* O8 Sr1 Ti4 (No. 12): r2SCAN+U shifted to the HSE06 gap refractive index at 589 nm (nearly perpendicular to the ab plane) 1.88, refractive index at 589 nm (along b) 2.28, refractive index at 589 nm (at 3° from a) 2.73